Simulation summary

[PET-OMat-S (machine-learned potential)] CuPt-ordered InGaSb2 [R3m], +2% biaxial strain in the (0001) plane: average volume per atom = 34 Å3/atom